Computed values

AlNi<sub>14</sub>Si in P4/mmm
functional: r²SCAN
mean Bader charge (Ni): -0.18 e
mean Bader charge (Al): 2.08 e
mean Bader charge (Si): 0.40 e

UCs<sub>2</sub>F<sub>6</sub> in Immm
functional: r2SCAN+U
site moments (U): 1.68 μB

BaSbP in P2<sub>1</sub>/m
functional: r2SCAN+rVV10
interband ε2 (0.5 eV): 33
interband ε2 (0.75 eV): 17
interband ε2 (1 eV): 10
interband ε2 (1.25 eV): 11
interband ε2 (1.5 eV): 23
interband ε2 (2 eV): 11

Al<sub>9</sub>Rh<sub>2</sub>Y in I4<sub>1</sub>/amd
functional: r²SCAN
states at the Fermi level: 0.33 per eV per atom

Au5InSi in P4/mmm
functional: r²SCAN
permittivity at 633 nm (ε1): -16
permittivity at 633 nm (ε2): 14

AuPt<sub>2</sub>Ba<sub>5</sub> in Cmcm
functional: r²SCAN
volume: 45.4 Å³/atom

ZrSrSb<sub>2</sub> in R3m
functional: HSE
theoretical band gap with spin-orbit coupling: 0.00 eV

C16H14Cl2O3 in P21
functional: r2SCAN+rVV10
formation energy: -0.23 eV/atom

BiCuPd<sub>4</sub> in C2/m
functional: r²SCAN
field gradient Vzz (Cu): 3.60 ×10²¹ V/m²
field gradient's asymmetry (Cu): 0.05
quadrupole coupling size (Cu): 19.2 MHz
highest NQR line (Cu): 9.59 MHz
field gradient Vzz (Bi): 13.5 ×10²¹ V/m²
field gradient's asymmetry (Bi): 0.87

HgGeS3 in P-1
functional: r2SCAN+rVV10
formation energy: -0.32 eV/atom

Hf<sub>2</sub>AsTe<sub>2</sub> in R-3m
functional: r2SCAN+rVV10
unscreened plasma energy of free electrons: 3.78 eV
least unscreened plasma energy over polarisations: 1.67 eV
lowest plasmon: 18.34 eV
sunlight absorbed by an opaque piece: 58 %
daylight through a 10 nm film: 36 %
width of hyperbolic range: 0.63 eV

Al<sub>10</sub>Fe<sub>2</sub>Y in Cmcm
functional: r²SCAN
log moment slope with log volume: 13.5
hydrostatic bulk modulus: 102 GPa

NpRa<sub>2</sub>N<sub>3</sub> in Cmme
functional: r²SCAN
distance to the next valence band of its spin: 0.01 eV

Sr3Sc2O5Cl2 in I4/mmm
functional: HSE
theoretical band gap: 5.78 eV

Rh<sub>3</sub>Co in Pm-3m
functional: r²SCAN
plasma frequency: 6.76 eV
rms Fermi velocity: 4.78 ×10⁵ m/s
resistivity times mean free path: 5.83 ×10⁻¹⁶ Ω m²
spin polarisation of current: 3 %

PbMoB<sub>2</sub>O<sub>6</sub> in R-3
functional: r2SCAN+U shifted to the HSE06 gap
theoretical onset above band gap: 0.32 eV
onset of direct absorption at 10 per μm: 4.16 eV
direct absorption at 589 nm: 6.4 per μm
efficiency of an ideal solar cell 0.5 μm thick by direct absorption: 16.7 %

Zn<sub>8</sub>Ir<sub>4</sub>Y in I4/mmm
functional: r²SCAN
mean Bader charge (Y): 1.80 e
mean Bader charge (Ir): -1.07 e
mean Bader charge (Zn): 0.31 e

CsRb2IrF6 in Pmmn
functional: r²SCAN
energy above hull: 34 meV/atom
cohesive energy: 3.94 eV/atom
density: 4.70 g/cm³
formation energy with spin-orbit coupling: -2.493 eV/atom

Bi<sub>2</sub>FeHf<sub>4</sub> in I4/mcm
functional: r²SCAN
magnetisation: 0.10 T
spin polarisation at Fermi level: -11 %

TbFeO3 in Pnma
functional: r2SCAN+U
net moment without 4f moments: 0.00 μB per formula unit

C<sub>15</sub>H<sub>18</sub>O<sub>3</sub>S<sub>2</sub> in Cc
functional: HSE
theoretical band gap: 3.47 eV

AlMnCu<sub>2</sub>Te<sub>4</sub> in I-42m
functional: r2SCAN+rVV10
shear modulus: 14.2 GPa
Young's modulus: 39.1 GPa
Poisson ratio: 0.38
density: 5.49 g/cm³
hydrostatic bulk modulus: 54.4 GPa
universal anisotropy index: 0.91

CdLiNaTe<sub>2</sub> in P3m1
functional: r2SCAN+rVV10
electron density of states mass: 0.15 m_e
effective density of conduction states at 300 K: 1.5e+18 per cm³
distance to the next conduction band: 2.32 eV
hole mass: 1.2 m_e
hole density of states mass: 2.0 m_e
effective density of valence states at 300 K: 7.1e+19 per cm³

Ru<sub>2</sub>La<sub>2</sub>Si in C2/c
functional: r²SCAN
permittivity at 633 nm (ε1): 6.1
permittivity at 633 nm (ε2): 25

6H-MnSrO<sub>3</sub> in P6<sub>3</sub>/mmc
functional: r2SCAN+SOC
magnetic anisotropy constant: -0.12 MJ/m³
magnetic anisotropy energy: -0.044 meV per magnetic atom

Sr<sub>4</sub>V<sub>2</sub>O<sub>21</sub>Se<sub>6</sub> in Fdd2
functional: r²SCAN
distance to the next valence band: 0.00 eV

Au<sub>4</sub>Ba<sub>7</sub>P in Cm
functional: r²SCAN
plasma frequency: 1.46 eV
rms Fermi velocity: 2.05 ×10⁵ m/s
resistivity times mean free path: 50.5 ×10⁻¹⁶ Ω m²
lowest plasma frequency: 1.05 eV
highest plasma frequency: 1.64 eV
resistivity times mean free path along best axis: 40.7 ×10⁻¹⁶ Ω m²

Al<sub>3</sub>RhTa<sub>2</sub> in P6<sub>3</sub>/mmc
functional: r²SCAN
permittivity at 633 nm (ε1): 1.6
permittivity at 633 nm (ε2): 18

Sn<sub>3</sub>La<sub>5</sub>Cl in P6<sub>3</sub>/mcm
functional: r²SCAN
log moment slope with log volume: 0.24
hydrostatic bulk modulus: 53.9 GPa

In<sub>16</sub>Pt<sub>7</sub>Tb<sub>2</sub> in Cmmm
functional: r²SCAN
states at the Fermi level: 0.40 per eV per atom

ordered Hf<sub>0.5</sub>Zr<sub>1.5</sub>S<sub>3</sub> in C2/m
functional: r²SCAN
elastic constant (C11): 158 GPa
elastic constant (C12): 41.8 GPa
elastic constant (C13): 58.6 GPa
elastic constant (C22): 165 GPa
elastic constant (C23): 60.4 GPa
elastic constant (C33): 133 GPa

Mn<sub>2</sub>NiO<sub>6</sub> in P-31m
functional: r2SCAN+U+rVV10 shifted to the HSE06 gap
refractive index at long wavelengths: 2.63
electronic permittivity: 6.93
refractive index at 589 nm: 2.86
birefringence at long wavelengths: 0.583
birefringence at 589 nm: 0.701
Abbe number: 7.8